First-principles data

We ran SevenNet-l3i5 (machine-learned potential) on AsIn₂Sb in P4̄m2, #115 and found that its ΔH_f is -0.17 eV/atom. We ran PET-MAD-S 1.6 (machine-learned potential) on C₅Si₄Ti in Imm2, #44 and found that its ΔH_f is -0.28 eV/atom. When GaInSe₂ in R3m, #160 is calculated with DFT (LDA), the ΔH_f is -0.51 eV/atom. When In2VCS in P-6m2 is calculated with DFT-r2SCAN (remark: doubtful: it includes the strain energy of another functional's geometry), the ΔH_f is 0.09 eV/atom. When Bi₅FeK₆ in Pmmn, #59 is calculated with DFT-PBE, the ΔH_f is -0.23 eV/atom. When S₄SnTi in I4̄, #82 is calculated with DFT-PBEsol, the ΔH_f is -0.68 eV/atom. When O₄RuW in P4̄2₁m, #113 is calculated with DFT-r2SCAN, the ΔH_f is -1.77 eV/atom. When O₆Pb₂SnZr in Fm3̄m, #225 is calculated with MACE-MPA-0 (machine-learned potential), the ΔH_f is -2.04 eV/atom. We ran DFT-PBE on N₅Nb₈ in Cmmm, #65 and found that its ΔH_f is -0.93 eV/atom. When PdSe₂ in Pbca, #61 is calculated with optB88-vdW (remark: doubtful: it includes the strain energy of another functional's geometry), the ΔH_f is -0.24 eV/atom. When CN₂Zr₃ in C2/m, #12 (C2/m-ordered, unlike-pair fraction 50%) is calculated with SevenNet-l3i5 (machine-learned potential), the ΔH_f is -1.48 eV/atom. When hexagonal Ta5Si3 in P63/mcm is calculated with DFT-PBE (remark: doubtful: it includes the strain energy of another functional's geometry), the ΔH_f is -0.49 eV/atom. When Ta5Si3 (I4/mcm) is measured, the formation enthalpy is -0.434 eV/atom (298 K). When SiGe3 in P-4m2 is calculated with LAK, the ΔH_f is 0.03 eV/atom. When Se₂SnZn in P6̄m2, #187 is calculated with r2SCAN+rVV10, the ΔH_f is -0.44 eV/atom. When Sc2GeSiO7 in Cm is calculated with DFT-r2SCAN (remark: doubtful: it includes the strain energy of another functional's geometry), the ΔH_f is -3.10 eV/atom. We ran DFT-PBE on CuCr2O4 in Fd-3m and found that its ΔH_f is -1.63 eV/atom. In experiments on CuCr2O4 (I41/amd), the formation enthalpy is -1293 kJ/mol (298 K). When ZnCo2S4 in Fd-3m is calculated with MACE-MPA-0 (machine-learned potential), the ΔH_f is -0.50 eV/atom. When BiNaO₆Ti₂ in P4mm, #99 is calculated with DFT-PBEsol (remark: doubtful: it relaxed to a cell whose proportions differ from the given one's by over 8%), the ΔH_f is -2.51 eV/atom. When CHf₂N₃Ti₂ in Cm, #8 is calculated with DFT-r2SCAN, the ΔH_f is -1.78 eV/atom. We ran DFT-PBE on AuCu₃Sn₄ in P2/m, #10 and found that its ΔH_f is -0.06 eV/atom. When BeCuO₂ in I4̄2d, #122 is calculated with DFT-PBEsol, the ΔH_f is -1.59 eV/atom. We ran DFT-PBEsol on AsIn₃P₂ in I4̄m2, #119 and found that its ΔH_f is -0.20 eV/atom. We ran DFT-PBEsol on Cu₂LiRbTe₂ in P3̄m1, #164 and found that its ΔH_f is -0.55 eV/atom. When Fe₁₀NdV₂ in Immm, #71 is calculated with DFT-PBE, the ΔH_f is -0.03 eV/atom.